Computed values

[r2SCAN+rVV10] amorphous Si3N4 with 4.3 NH2 and 4.3 NH per nm², reaction Ru(dmbd)(CO)3 → RuC9H10O3(NH2)* (in which the surface's Si-N bond parts, with what it took from the surface in brackets; Ru(dmbd)(CO)3 = tricarbonyl(2,3-dimethylbutadiene)ruthenium) at a full inhibitor layer of butanal (bound by butanal → C4H8O*; 0.9 per nm²), 1.16 nm² cell (remark: one patch of a glass that a learned potential made; the slab has a lower form): d(O–Si) of the reacting pair at the TS = 1.74 Å, d(C–N) of the reacting pair at the TS = 1.31 Å, d(Si–N) of the reacting pair at the TS = 2.30 Å